Calculated properties

Crystal; Space group; measured; Method; Theoretical widest DOS gap near the Fermi level E_F [eV]; Theoretical E_gap (HOMO-LUMO) [eV]
wurtzite aluminum phosphide; P6₃mc, No. 186; AlP (F-43m): band gap 2.45 eV (300 K, indirect); LDA; 1.871; 1.871